First-principles data

## orthorhombic SnPbS₃ in Pnma, no. 62
a model fitted to full electron-phonon transport (PBEsol, on bands fitted to HSE06's, with spin-orbit coupling) results
peak power factor with holes: 7.9 μW/(cm K²)